First-principles data

* SiO2(101) (α-cristobalite, 4.9 single silanols/nm²), band of the antisymmetric Hf-O stretch of O bonded to two Hf (mixed with the motion of the slab's own bonds; one mode per cell) at the reacting site after the step Hf-O-H* + HfCl4 → Hf-O-HfCl3* + HCl (earlier: HfCl4 binds at O-H and loses Cl as HCl, then H2O replaces the grafted group's Cl with OH, releasing HCl (three times)), 1.6 nm² cell: DFT (PBEsol) (remark: the product may have lower forms) average bond length for the stretching mode 1.953 Å
* Zr5Al4 in P63/mcm: rev-vdW-DF2 (remark: not checked against measurements) harmonic formation free energy at 200 °C -0.408 eV/atom, harmonic formation free energy at 300 °C -0.404 eV/atom, harmonic formation free energy at 400 °C -0.400 eV/atom